1. third TS in the Ge-Si bond-breaking reaction between OH⁻(aq) and the SiGe model cluster Ge(SiH3)(OH)2-SiH3, no further explicit waters, etchant at 1 mol/L, associative path; at this point: H transfer: B3LYP-D4/C-PCM Ge–Si distance to the leaving group 4.060 Å, magnitude of the imaginary wavenumber 1271 cm⁻¹
2. third transition state in the aqueous oxidation of the Ge-Si bond of GeH(OH)2-SiH3 (a cluster model of SiGe) by H2O2 with HF, 3 further explicit waters, etchant at 1 mol/L, its parts already together, multistep oxidation; at this point: 2 H transfers: B3LYP-D4/C-PCM Ge–Si distance to the leaving group 5.917 Å, magnitude of the imaginary wavenumber 535 cm⁻¹
3. third intermediate in the aqueous oxidation of the Ge-Si bond of Ge(OH)F2-SiH3 (a cluster model of SiGe) by H2O2, 3 further explicit waters, etchant at 1 mol/L, multistep oxidation; at this point: with the bond broken and nothing in its place: B3LYP-D4/C-PCM Ge–Si distance to the leaving group 5.146 Å